Simulation summary

crystal; space group; case; method; remark; result
the reactant complex of the gas-phase protolysis AlF3 + CH3SH → Al(CH3S)F2 + HF; -; singlet; ωB97X-D3(BJ); -; "Al–F separation for the bond that undergoes scission in the reaction 1.66 Å; bond order (Mayer) of the Al–F bond broken on going from reactants to products 1.05; H–S separation for the bond that undergoes scission in the reaction 1.34 Å; bond order (Mayer) of the H–S bond broken on going from reactants to products 0.94; Al-S bond distance (bond that forms during the reaction) 2.40 Å; Mayer bond order of the Al–S bond formed in the reaction 0.57"
pre-reactive complex for the protonolysis reaction WO(OH)₂Cl₂ + H₂O → WO(OH)₃Cl + HCl in the gas phase; -; singlet; PW6B95-D3(BJ)//ωB97X-D3(BJ); not checked against measurements; ΔH(298 K) relative to separated reactants -48.1 kJ/mol
hexagonal La2O3; P-3m1; Si on La's site next to a vacancy of O, charge +2, spin 1/2, on the O site with 6 La at a mean 2.73 Å, about Cs symmetry, nucleus: La with 6 O at 2.35 to 2.71 Å, with the most spin; r2SCAN on HSE06 geometries; -; Voronoi spin population of the atom 0.197 electrons
bare Ta(110) slab; -; Br atom (bonded to 4 Ta of the surface) of reacted HBr (split into Br (on Ta) and H (on Ta)), coverage 0.81 per nm²; r2SCAN on r2SCAN+rVV10 geometries; other products may be lower; "initial-state Bader charge of Br (no core hole) -0.64 e; Bader charge on Br in the core-hole state, including the charge of the hole -0.12 e; gain in QTAIM electron population of the adsorbate due to the core hole (exaggerates the charge transfer) 0.48"
LiF(100); -; ligand transfer F* + SiCl4 → Cl* + SiFCl3, which hands Cl to a top Li atom (originally bonded to 5 F), 1.18 nm² cell; r2SCAN+rVV10; not checked against measurements; "E_ads before reaction (negative = bound) -0.41 eV; ΔE_rxn (separated reactants → separated products) -0.25 eV; E(adsorbed products) − E(separated reactants) -0.64 eV; desorption energy of the volatile product 0.39 eV"
non-crystalline In–Ga–Zn oxide with [In]:[Ga]:[Zn] = 1:3:6; -; "O atom (neighbours Zn at 1.93 Å (which has 4 O), Zn at 1.95 Å (4 O), Zn at 1.98 Å (3 O), Zn at 2.17 Å (5 O); 3.12 Å from the defect) at interstitial H (charge -1; as H on metal; nearest metals Zn at 1.6 Å, In at 2.2 Å, Zn at 2.6 Å, Ga at 2.7 Å and Ga at 3.1 Å)"; r2SCAN ΔSCF; "not checked against measurements; a learned potential made the glass; usually not the lowest form at this charge; includes a lasting rearrangement of the glass; without the cell's charged background, about 0.2 eV higher per unit of positive charge"; core-electron binding energy shift ΔCEBE of O 1s from the O mean in the defect-free film -0.14 eV
Cl-treated α-Al₂O₃(0001) with 5.1 terminal Cl and 5.1 μ-OH per nm²; -; reaction O-H* + SiH(NMe2)3 → O-SiH(NMe2)2* + HNMe2 (first ligand exchange), 1.37 nm² cell; rev-vdW-DF2//r2SCAN+rVV10; r2SCAN+rVV10 missed its lab check on barriers; "barrier height with respect to an intermediate 2.92 eV; transition state energy with respect to the isolated reactants 1.06 eV; ΔE‡_rev (referenced to an intermediate) 2.27 eV"
tungsten disilicide; I4/mmm; K replacing Si; r2SCAN; -; "partial charge on potassium from Bader analysis 0.44 e; μ(K) 0 Bohr magnetons; relaxation volume 12.8 Å^3; shortest potassium-tungsten distance 2.47 Å; shortest potassium-silicon distance 2.69 Å"
dimolybdenum carbide; Pbcn; Ir solute, rich limits set by the pure elements or spontaneous vacancies, ignoring other compounds; PBEsol on r2SCAN geometries; "not checked against measurements; a lower, disordered structure isn't counted; this route is in doubt"; "equilibrium activation energy for diffusion by the interstitial mechanism, relative to its most stable site (Mo-rich limit) 5.17 eV; equilibrium activation energy for diffusion by the interstitial mechanism, relative to its most stable site (C-rich limit) 5.47 eV"
amorphous SiO₂ with 4.1 F atoms/nm²; -; "surface Si atom (bonded to 4 O, and to N of the adsorbate; 3.1 Å below the adsorbate-free surface's top heavy atom) beside intact adsorbed BuNH2, coverage 0.69 per nm²"; r2SCAN on r2SCAN+rVV10 geometries; "one small patch, and a learned potential made the glass; the surface is metastable, as it has a lower form"; "initial-state Bader charge of Si (no core hole) 3.22 e; Bader charge on Si in the core-hole state, including the charge of the hole 3.36 e"
cobalt aluminide; Pm-3m; in compression along [111], other stresses relaxed; PBEsol; -; "true compressive stress at 12% compression 75.7 GPa; true compressive stress at 14% compression 96.6 GPa; true compressive stress at 16% compression 120.5 GPa"
the intermediate in the aqueous cleavage of the Y-O bond of Y(OH)2(H2O)-OY(OH)2(H2O) (a cluster model of Y2O3) by H2O2 (keeping its O-O bond); -; "3 further explicit waters, etchant at 1 mol/L, a path on which the metal first binds the new group; at this point: with the bond whole and a new group other than water on the metal"; B3LYP-D4/C-PCM; -; Y–O(leaving group) distance 2.261 Å
PtS₂ monolayer on a polar single-layer α-In₂Se₃ substrate; -; 2×2 on √3×√3 cells, rotated by 30°, the polar layer strained to fit, the polar layer's dipole towards PtS2, which lies on its fourfold side; optB86b-vdW; "not checked against measurements; sensitive to the choice of valence shells"; "interlayer binding energy per unit area 16.47 meV/Å^2; interlayer distance between facing atomic planes 3.270 Å"
rutile magnesium fluoride; P4₂/mnm; Mn replacing Mg; r2SCAN; -; "N_unpaired (q = +2) 3; N_unpaired (q = +1) 4; N_unpaired (q = 0) 5; Mn local moment for q = +2 (PAW sphere) 2.80 Bohr magnetons; Mn local moment for q = +1 (PAW sphere) 3.72 Bohr magnetons; Mn local moment for q = 0 (PAW sphere) 4.62 Bohr magnetons"
ClF3 adsorbed on hydroxylated bixbyite Y2O3(111), with 3.1 bridging OH per nm²; -; coverage 0.52 per nm², reacted: split into F2Cl (on O and Y) and F (on Y), 1 Cl-F bond opened; ωB97M-V//r2SCAN+rVV10; "not checked against measurements; other products may be lower"; reactive adsorption energy from the gas (negative if exothermic) -4.69 eV
(2×1)-reconstructed Si₀.₅Ge₀.₅(100) surface with each dimer atom terminated by one hydrogen atom; -; "etch step (*Si)GeH3 + H(g) → *Si• + GeH4(g) (H• breaking the last Ge-Si back bond, from the Ge side; once the site has reacted with 2 H2), at a site with one Ge that starts bonded to H at 1.53, H at 1.53, H at 1.54 and Si at 2.40 Å, whose 2.40 Å bond breaks, 1.22 nm² cell"; HSE06-D3(BJ)//r2SCAN+rVV10; "its k-points omit Γ, so the gap may be too wide; may include the relief of strain in an etched pit; one random arrangement of the alloy"; "theoretical electronic band gap of the thin slab model at the end of the step, including surface states, with any evolved gas removed 1.08 eV; highest occupied eigenvalue of the reacted slab, referenced to the vacuum level, with no gas-phase products present -4.90 eV; lowest unoccupied energy level of the slab relative to vacuum after the reaction step and removal of any gaseous product -3.82 eV"
(10-10) surface of β-Si₃N₄ bearing 4.5 NH₂ and 4.5 NH per square nanometer; -; band of the N-H stretch of hydrogen-bonded NH bonded to two Si (one mode per cell) at the reacting site after the step N-H* + SiMe3(NMe2) → N-SiMe3* + HNMe2, 1.3 nm² cell; PBEsol; the product may have lower forms; mean length of the bonds involved in the stretch 1.041 Å
P63mc phase of InN incorporating 2.0×10²¹ Si atoms per cm³ in place of 6.25% of its In atoms; -; periodic array of neutral dopants, at the undoped r2SCAN lattice, no spin-orbit coupling; LAK on r2SCAN geometries; not checked against measurements; free electrons per dopant 1
thermal ALD of Rh on Rh(100) from [RhCl(CO)2]2, then HCOOH; -; doses: 10 Pa for 2 s then 100 Pa for 10 s, with 5 s purges; a mean-field microkinetic model on rev-vdW-DF2 (worse than guessing on published processes); "this model missed its lab check; the model has no sink for the precursor's carbon, so any that stays limits growth; no sign that the precursor is stable; rests on which adsorbates are assumed to crowd each other; near this end, a gap in growth may be false, as a full layer can jam in the model"; T_max of the ALD window (temperature scan from 50 to 400 °C) 100 °C
non-crystalline GeSe; -; reaction Ge-Ge + H2S → Ge-SH + H-Ge of one molecule with one Ge-Ge bond, at one 2.72 Å bond picked as typical, with the attacked Ge bonded to 2 Se and 1 Ge, and the leaving Ge to 2 Se and 2 Ge at angles of 114°, 115° and 127° to the bond; r2SCAN on r2SCAN+rVV10 geometries; "the same calculation in r2SCAN+rVV10 missed its lab check on reaction energies; a learned potential made the glass; other bonds change too; includes a lasting rearrangement of the glass"; ΔE_rxn (vs. free molecule + empty glass, negative = favourable) 0.90 eV
vacant oxygen site near the boundary between the Al₂O₃ overlayer and arsenic-terminated GaAs(001); -; 1.8 Å into the amorphous Al2O3 from interface 1, the upper As-terminated (001) face of GaAs against Al2O3, at a site bonded to 3 Al; HSE06; "one site in one model; this method missed its lab check"; isotropic HFCC (27Al) of the atom with the largest spin population, charge state -1 548.9 MHz
ZB gallium arsenide; -; Cl replacing As, net spin 0 μB at charge +2 and 1 μB at charge +1; HISS + one-dimensional multiphonon theory with HSE06 coupling; "one charge is never the lowest (negative U); such values missed their lab check badly, and real capture can be far faster"; direct multiphonon hole capture cross-section at room temperature, charge state +1 2.6e-21 cm²
monoclinic HfO2; P21/c; Sc on Hf's site next to interstitial Li, charge +1, spin 1/2, about C1 symmetry, nucleus: Hf with 7 O at 2.03 to 2.27 Å, 2.27 Å from the atom with the most spin; DD-PBE0 on HSE06 geometries; -; Voronoi spin population of the atom -0.009 electrons
aqueous oxidation of the Si-Si bond of SiH2(NH2)-SiH3 (a cluster model of silicon-rich nitride) by H2O2; -; 3 further explicit waters, etchant at 1 mol/L, multistep oxidation; r2SCAN-D4/SMD//B3LYP-D4; "this method missed its lab check; no saddle was found, so a constrained structure stands in for it"; Gibbs free energy of the first transition state (Si-O bond formation) relative to the separated reactants at 25 °C 49.7 kJ/mol
amorphous In-Ga-Zn oxide (In:Ga:Zn = 2:3:1); -; "O atom (bonded to 3 Ga; 2.57 Å from the defect) at an O vacancy holding one H (charge +1; as H on metal; the missing O was bonded to 1 In, 2 Ga and 1 Zn; nearest metals Ga at 2.0 Å, Zn at 2.1 Å, In at 2.3 Å, Ga at 2.4 Å and Ga at 3.4 Å)"; r2SCAN; "such values missed their lab check; a learned potential made the glass; includes a lasting rearrangement of the glass"; "nuclear quadrupole coupling constant C_Q of ¹⁷O 5.93 MHz; quadrupolar asymmetry parameter η_Q 0.49"
extra Sb atom in OSG (SiCOH) with a CH3:Si ratio of 1:3; -; charge 0, mean over cells' lowest sites; r2SCAN; the glass is a bond-switching model; "atoms-in-molecules (AIM) charge on Sb 0.37 e; N↑ − N↓ 1 Bohr magnetons"
amorphous Ga-Zn oxide (Ga:Zn = 2:1); -; "O atom (neighbours Ga at 1.82 Å (which has 4 O), Ga at 1.94 Å (4 O), Ga at 1.95 Å (4 O); 1.69 Å from the defect) at an O vacancy (charge +2; the missing O was bonded to 2 Ga and 1 Zn; nearest metals Ga at 1.9 Å, Ga at 2.1 Å, Zn at 2.5 Å, Ga at 3.4 Å and Ga at 3.5 Å)"; HSE06 on r2SCAN geometries; "such values missed their lab check; a learned potential made the glass"; "nuclear quadrupole coupling constant C_Q of ¹⁷O 7.26 MHz; quadrupolar asymmetry parameter η_Q 0.17"
the gas-phase dissociative electron attachment e⁻ + MgPhCl → MgCl⁻ + Ph; -; -; B2GP-PLYP-D3(BJ)//ωB97X-D3(BJ); not checked against measurements; 0 K thermochemical threshold energy 1.63 eV
Al₂O₃-on-Al₀.₂₅Ga₀.₇₅N heterostructure with (0001) substrate orientation; -; "Ga atom (bonded to 3 N at 1.99 to 2.12 Å and 1 Al at 2.76 Å; 1.8 Å from the defect's centre; 3.3 Å into the Al0.25Ga0.75N from the interface at the Ga face (0001) of Al0.25Ga0.75N) at an N vacancy (charge -1; 4.0 Å into the Al0.25Ga0.75N from the interface at the Ga face (0001) of Al0.25Ga0.75N) in a stack"; HSE06; "one small model of the interface; the glass has partly ordered"; IAO-derived net atomic charge q(Ga) in the ground state 0.44 e
aqueous cleavage of the Si-H bond of SiH3-H by F⁻ with NH4⁺; -; 3 further explicit waters, etchant at 1 mol/L, its parts already together, associative path; ωB97M-V/C-PCM//B3LYP-D4; this method missed its lab check; "Gibbs free energy barrier at 25 °C (largest rise from the reactants or any preceding minimum) 84.7 kJ/mol; log10(k_Eyring/s⁻¹) per bond at 25 °C with 1 mol/L pre-associated etchant -2.0"
W; Pm-3n; Cl trapped at a vacancy, the lowest of the inequivalent W sites, Cl next to 8 W; RPBE on rescaled r2SCAN geometries; not checked against measurements; "interstitial Cl–vacancy binding energy without zero-point correction (positive = attractive) 5.25 eV; energy released when the vacancy captures an interstitial Cl atom (positive if exothermic, with r²SCAN zero-point correction) 5.28 eV"
RhSi; Pnma; Br trapped at a vacancy of Rh, Br next to 6 Si and 1 Rh, including the vacancy's formation, Br taken from Br2 gas, removed Rh referred to the pure element; r2SCAN; not checked against measurements; "solution energy E_sol excluding zero-point energy 5.14 eV; zero-point-corrected energy of solution ΔE_sol 5.17 eV"